Calculated properties

PBE+rVV10L+U predicts that the (10-10) surface of TiO (space group P-62m) (7.1 Å film) (remark: doubtful: it includes the strain energy of another functional's geometry) has a surface energy of 2.10 J/m2. PBE gives CuLiCl2(11-20) surface (space group P3m1) (thickness t = 7.8 Å) a surface energy of 0.10 J/m2. r²SCAN predicts that the (11-20) surface of InGaSb2 (space group P3m1) (6.8 Å film) has a surface energy of 0.43 J/m2. PBE gives the (001) surface plane of low cristobalite (silica) (thickness t = 5.2 Å) (remark: doubtful: it includes the strain energy of another functional's geometry) a surface energy of 1.97 J/m2. Experiment gives SiO2 (amorphous) a mean surface energy of 0.259 J/m² (296 K, heat of solution).